First-principles data

[GW (G₀W₀@r2SCAN)] CrSCl (P3m1): computed VBM–CBM gap = 2.7 eV
[DFT (r2SCAN)] GaAlBAs3 (Cm), (010) surface, 7.5 Å film: valence band maximum below the vacuum level = 5.3 eV
[DFT (LDA)] Mg3Ir2CuIn3 (P-62m), Li substituting for Mg, 1 in 9: density of states within about 0.4 eV of the Fermi energy = 0.396 states/eV per atom
[DFT (r2SCAN)] Ni₂Mn₃ (#123): computed VBM–CBM gap = 0.0 eV
[hybrid DFT (HSE06)] Cu₂ThBa₂Se₅ (#12), neutral missing Cu atom (v_Cu), cell size N_atoms = 30: computed maximum bandgap in the neighbourhood of the Fermi energy = 1.458 eV, computed energy of the lowest unoccupied state relative to the highest occupied state = 0.000 eV
[hybrid DFT (HSE06)] Ir₅Fe (#8): magnetic moment = 0.6 μ_B/atom
[DFT (r2SCAN)] ordered Ba₀.₅Sr₀.₅ZnSn (#164): density of states within about 0.4 eV of the Fermi energy = 0.246 states/eV per atom
[SevenNet-0 (machine-learned potential)] LiTaRuSi (F-43m): lowest optical phonon frequency at Γ (imaginary shown as negative) = 105.0 cm^-1
[HSE12] TiAgAl2 (I-4m2), (100) surface, 9.7 Å film (remark: doubtful: it includes the strain energy of another functional's geometry): surface energy γ = 1.7 J/m²
[DFT (PBEsol)] ordered SrSnSe₀.₅S₁.₅ (#8): excess enthalpy over a mechanical mixture of Cm SrSnS₂ and Cm SrSnSe₂ = -6.460 meV/atom
[DFT (r2SCAN)] Hf2ZrTaS8 (P2/m), neutral Zr-on-Hf antisite (site 1 of 2), 24-atom cell, from the pure elements (remark: doubtful: it includes the strain energy of another functional's geometry): ΔEf = 0.1 eV
[DFT (r2SCAN)] ordered Sr₀.₂₅Ca₀.₇₅ZrO₃ (#6): calculated density = 4.806 g cm⁻³, ⟨dNN⟩ = 2.155 angstrom, a = 5.643 angstrom, unit cell dimension b = 8.074 angstrom, c-axis length = 5.799 angstrom, ∠(a, c) of the conventional cell = 90.09 °
[BEEF-vdW] Sn₅Ge₂Si₅ (#6), substitutional Ga impurity at the Sn site (Ga_Sn) (next to 1 Ge and 3 Sn), 1 of 10 replaced (remark: doubtful: it includes the strain energy of another functional's geometry): energy of substitution = -0.4 eV
[DFT (r2SCAN)] ScLa₂ (#155), substitutional Ca impurity at the La site (Ca_La) (next to 6 La and 6 Sc), 1 of 16 replaced: a = 6.334 angstrom, c-axis length = 17.05 angstrom, average distance from the dopant site to its 12 nearest neighbors = 3.669 angstrom, volume change per atom = 0.331 %
[MACE-MPA-0 (machine-learned potential)] Ag₃Ti₃Hf₃HgMg₂ (#35): bulk modulus B0 = 81 GPa
[DFT (PBEsol)] rock-salt ScN: density of states within about 0.4 eV of the Fermi energy = 0.037 states/eV per atom
[DFT (LDA)] Al₅Co₄Ir(010) surface (#65), 10.1 Å thick film: density of states within about 0.2 eV of the Fermi energy = 0.622 states/eV per atom
[DFT (r2SCAN)] RuTiHf (#63): density of states within about 0.4 eV of the Fermi energy = 0.940 states/eV per atom, excess enthalpy over a mechanical mixture of I4/mmm Hf₂Ru and I4/mmm Ti₂Ru = 29.10 meV/atom
[DFT (PBEsol)] Mo₅W₆Nb (#71), neutral missing Mo atom (v_Mo) (site 1 of 3), cell size N_atoms = 24: density of states within about 0.4 eV of the Fermi energy = 0.565 states/eV per atom
[hybrid DFT (HSE06)] spinel Ga₂ZnO₄ (#227), substitutional As impurity at the O site (As_O), 1 of 16 replaced: computed maximum bandgap in the neighbourhood of the Fermi energy = 1.098 eV, computed energy of the lowest unoccupied state relative to the highest occupied state = 0.000 eV
[hybrid DFT (HSE06)] Rb4IrO4 (I4/m), (100) surface, 8.2 Å film (remark: not the ground state): valence band maximum below the vacuum level = 2.2 eV
[hybrid DFT (HSE06)] YMg₅Ca₂(100) surface (#139), 10.7 Å thick film: computed VBM–CBM gap = 0.0 eV
[optB88-vdW] Pt₃Co(112̄0) surface (#166), 6.8 Å thick film: density of states within about 0.2 eV of the Fermi energy = 1.305 states/eV per atom, electron spin polarization in an energy window around EF = -18.36 %, highest spin magnetic moment among all atomic sites = 2.082 Bohr magnetons
[PET-OMAD-S (machine-learned potential)] Pb3Sn2S4Se (I4mm): average volume per atom = 25 A^3/atom